Calculated properties

We ran RPA@PBEsol//r2SCAN+rVV10 on aniline adsorbed on Ru(0001), with a quarter layer of O in hcp hollows (2×2) (coverage 0.99 per nm², intact) (remark: not checked against measurements) and found that its energy of adsorption, negative when adsorption is favorable is -1.59 eV.
We ran scalar-relativistic r2SCAN on a pair of neutral S and La atoms in vacuum (lowest electronic state found, relative to the separate atoms) (remark: not checked against measurements) and found that its interaction energy at a separation of 0.6 Å is 903.9 eV, its interaction energy at a separation of 0.7 Å is 541.9 eV, its interaction energy at a separation of 0.8 Å is 348.2 eV and its interaction energy at a separation of 0.9 Å is 235.3 eV.
When a Cl atom (in Cl3Hf; bonded to Hf; Cl-Hf 2.29 Å) of the adsorbed product of the step HfCl4 → HfCl3* + Cl* on clean (100) surface of germanium with p(2×2) ordering of buckled dimers (coverage 0.78 per nm²) is calculated with r2SCAN on r2SCAN+rVV10 geometries (remark: the product may have lower forms; less sure, as electrons probably drifted into a level that the hole pulls down), the Bader charge on core-ionised Cl, counting the hole's positive charge is 0.10 e and the increase in the adsorbate's Bader electron population with the core hole (an overestimate of the charge transfer) is 0.42.
When the open [11-2] step on the (111) surface of NiSi<sub>2</sub> (fluorite structure, unreconstructed, terrace ending in a whole Si-Ni-Si layer, one layer high, from the vicinal (021) surface with terraces 3.8 Å wide, lowest-energy edge termination in PBEsol at midway chemical potentials, whose least coordinated atom is Si with 6 neighbours, with 1 more Si atom per period than the crystal and its terraces would have) is calculated with LDA on rescaled PBEsol geometries (remark: the same calculation in r2SCAN+rVV10 missed its lab check), the ledge energy per edge period with μ at the mean of its pure-element bounds is 1196 meV, the E<sub>step</sub> per unit length (μ midway between the pure-element limits) is 182.0 meV/Å, the formation energy per step period at the chemical potential of elemental nickel is 1541 meV and the formation energy per step period at the chemical potential of elemental silicon is 850 meV.